We ran r²SCAN on a Cd atom occupying a Cu lattice site in Zn3Cu2Hf3 (space group P-62m, No. 189) (site fraction 1/6) and found that its substitution energy is 1.1 eV.